Computed values

## α-cristobalite SiO2(101) with single silanols (one OH per surface Si) at 4.9 per nm², reaction O-Ni(C5H5)* + H2 → O-NiH* + CpH (co-reactant's ligand exchange; following O-H* + NiCp2 → O-Ni(C5H5)* + CpH; the grafted Ni is bonded to one O of the surface), 1.63 nm² cell
transition-state theory on HSE06-D3(BJ)//r2SCAN+rVV10 results
remark: r2SCAN+rVV10 missed its lab check on barriers; a spin crossing wasn't calculated; the products lie above the transition state
log10 of the gas-surface reaction rate in s⁻¹ per free site at a reactant gas pressure of 1 Torr and 100 °C: -14.7
log10 of the gas-surface reaction rate in s⁻¹ per free site at a reactant gas pressure of 1 Torr and 200 °C: -11.0
log10 of the gas-surface reaction rate in s⁻¹ per free site at a reactant gas pressure of 1 Torr and 300 °C: -8.5
log10 of the gas-surface reaction rate in s⁻¹ per free site at a reactant gas pressure of 1 Torr and 400 °C: -6.8

## β-Si3N4(0001) surface with 6.0 Si-H and 6.0 NH groups per nm², etch step (*N)2(*NH)SiH + H2O(g) → (*N)2(*NH)Si(OH) + H2(g) (H2O replacing H), 1.50 nm² cell
transition-state theory on rev-vdW-DF2//r2SCAN+rVV10 results
remark: r2SCAN+rVV10 missed its lab check on barriers
log₁₀[r(1 Torr, 25 °C)/s⁻¹] for reaction from the gas phase (r per free site): -19.2
log₁₀[r(1 Torr, 250 °C)/s⁻¹] for reaction from the gas phase (r per free site): -10.4
log₁₀[r(1 Torr, 600 °C)/s⁻¹] for reaction from the gas phase (r per free site): -5.6
log10 k (k in s⁻¹, reaction from the adsorbed state, 25 °C): -14.3
log10 k (k in s⁻¹, reaction from the adsorbed state, 250 °C): -3.4
log10 k (k in s⁻¹, reaction from the adsorbed state, 600 °C): 2.4

## Ge(111), with one H on each top Ge atom, etch step (*Ge)3GeCl + H2O(g) → (*Ge)2GeCl(OH) + *GeH (H2O breaking the Ge-Ge back bond), 1.25 nm² cell
transition-state theory on r2SCAN+rVV10 results
remark: this method missed its lab check on barriers
log10 of the rate of passing over the activation barrier in s⁻¹ per available site, gas reactant at 1 Torr, 25 °C: -29.2
log10 of the rate of passing over the activation barrier in s⁻¹ per available site, gas reactant at 1 Torr, 250 °C: -15.8
log10 of the rate of passing over the activation barrier in s⁻¹ per available site, gas reactant at 1 Torr, 600 °C: -8.4
log10 of the surface reaction rate constant in s⁻¹ at 25 °C, from the adsorbed state: -23.3
log10 of the surface reaction rate constant in s⁻¹ at 250 °C, from the adsorbed state: -8.8

## H-terminated Si(001)-(2×1) except at the reaction site, reaction GeH3Cl(g) → GeH3* + Cl* (dissociative adsorption) at neighbouring atoms of two dimers in one row (bare Si and bare Si), 2.36 nm² cell
transition-state theory on r2SCAN+rVV10 results
remark: this method missed its lab check on barriers
log10 of the gas-surface reaction rate in s⁻¹ per free site at a reactant gas pressure of 1 Torr and 400 °C: 3.4
log10 of the gas-surface reaction rate in s⁻¹ per free site at a reactant gas pressure of 1 Torr and 600 °C: 3.1
log10 of the gas-surface reaction rate in s⁻¹ per free site at a reactant gas pressure of 1 Torr and 800 °C: 3.0
log10 of the gas-surface reaction rate in s⁻¹ per free site at a reactant gas pressure of 1 Torr and 1000 °C: 2.9
log10 of the surface reaction rate constant in s⁻¹, starting from the adsorbed state, at 400 °C: 11.4
log10 of the surface reaction rate constant in s⁻¹, starting from the adsorbed state, at 600 °C: 11.6